{"compound": "low quartz (SiO2)", "system": "(0001) facet, 5.5 Å film", "method": "CHGNet 0.3.0 (machine-learned potential)", "surface formation energy [J/m^2]": 2.16, "experimental value": "SiO2 (quartz, P3121): mean surface energy = 0.78 J/m² (powder)"}
{"compound": "Hf4SeS3Te4", "system": "neutral tellurium vacancy (VTe) (site 2 of 2) in a sheet, 36-atom cell, from the pure elements", "method": "MACE-MPA-0 (machine-learned potential)", "formation enthalpy [eV]": 1.63}
{"compound": "Na2TiMoO6", "space_group": "R3, no. 146", "method": "DFT-PBEsol", "formation energy per atom [eV/atom]": -2.40}
{"compound": "BaNCSCl(010) surface", "space_group": "P21/m, no. 11", "system": "4.6 Å film", "method": "DFT-PBEsol", "E_vac − E_VBM [eV]": 6.49}
{"compound": "KSb(010) surface", "space_group": "P21/c, no. 14", "system": "14.2 Å film", "method": "DFT-PBE", "WF [eV]": 3.14}
{"compound": "monoclinic Ga2S3", "space_group": "Cc, no. 9", "method": "DFT-PBE", "calculated band gap [eV]": 1.58, "experimental value": "band gap = 3.2 eV"}
{"compound": "ordered Hf0.5Zr0.5Cl4", "space_group": "P2, no. 3", "method": "PET-OMat-S+D3(BJ) (machine-learned potential)", "average volume per atom [Å³/atom]": 27.5}
{"compound": "Ga4Sb3P", "space_group": "P-43m", "method": "LAK", "average volume per atom [Å³/atom]": 28.1}
{"compound": "AgCuZn2(110) surface", "space_group": "P4/mmm, no. 123", "system": "8.5 Å film", "method": "PBE+D3", "WF [eV]": 4.60}
{"compound": "ZrVC2", "space_group": "P4/mmm, no. 123", "system": "neutral carbon vacancy (Vac_C) (next to 4 V and 2 Zr), under +1.5% of biaxial strain in the (001) plane, 32-atom cell", "method": "DFT-PBEsol", "DOS within ~0.4 eV of EF [states/eV per atom]": 0.393}
{"compound": "MgBi2TiO6", "space_group": "R3, no. 146", "method": "DFT-HSE06", "calculated largest Eg near the Fermi energy [eV]": 3.869, "calculated HOMO-LUMO energy gap ΔEHL [eV]": 3.869}
{"compound": "ordered Cd0.6Zn0.4S", "space_group": "Cm, no. 8", "system": "magnesium substituting for cadmium (MgCd) (site 2 of 3), 1 in 9", "method": "DFT-PBE", "a-axis lattice constant [Å]": 13.37, "cell length b [Å]": 4.021, "lattice parameter c [Å]": 9.924, "average nearest-neighbor distance at the 4-coordinate dopant site [Å]": 2.464, "relative change in mean atomic volume [%]": -0.807}
{"compound": "ordered SnS0.5Se1.5", "space_group": "Pm, no. 6", "method": "PBE+D3(BJ)", "formation energy per atom [eV/atom]": -0.40}
{"compound": "Cd3Hg3Se5Te", "space_group": "P3m1, no. 156", "system": "indium substituting for mercury (InHg) (site 1 of 3), 11.1% In", "method": "DFT-r2SCAN", "a-axis lattice constant [Å]": 4.433, "lattice parameter c [Å]": 21.54, "average nearest-neighbor distance at the 4-coordinate dopant site [Å]": 2.750, "relative change in mean atomic volume [%]": 0.824}
{"compound": "BaCuNiAs2", "space_group": "I-4m2", "system": "(100) surface, 6.3 Å film", "method": "DFT-PBE", "DOS within ~0.2 eV of EF [states/eV per atom]": 0.835}
{"compound": "TaWS4", "space_group": "Cm", "system": "sheet, 1 layer", "method": "PBE+D3(BJ)", "formation energy per atom [eV/atom]": -0.96}
{"compound": "SbAsI6", "space_group": "R3, no. 146", "method": "TASK", "electron band mass [m_0]": 1.18}
{"compound": "Mg4SnSiO8", "space_group": "F-43m, no. 216", "method": "DFT-PBEsol", "formation energy per atom [eV/atom]": -2.59}
{"compound": "Si2CGe", "space_group": "P3m1, no. 156", "system": "nitrogen substituting for carbon (NC), 11.1% N", "method": "DFT-PBEsol", "DOS within ~0.4 eV of EF [states/eV per atom]": 0.218}
{"compound": "chalcopyrite MgSiN2(110) surface", "system": "4.9 Å film", "method": "PBE0@PBE", "E_vac − E_VBM [eV]": 6.31}
{"compound": "BaCu2As2", "space_group": "I4/mmm", "system": "Co substituting for Cu, 1 in 10", "method": "DFT-PBEsol", "energy of substitution [eV]": -0.20}
{"compound": "ScGaIn2O6", "space_group": "R3, no. 146", "method": "SCAN", "calculated band gap [eV]": 3.03}
{"compound": "MgCdS2", "space_group": "P4/mmm", "system": "(110) surface, 13.3 Å film", "method": "DFT-PBE", "calculated band gap [eV]": 0.22}
{"compound": "CaO(110) surface", "system": "13.7 Å film", "method": "PBE+D3(BJ)", "remark": "doubtful: it includes the strain energy of another functional's geometry", "surface formation energy [J/m^2]": 1.83, "experimental value": "CaO (Fm-3m): mean surface energy = 1.31 J/m² (296 K, total surface energy, heat of solution)"}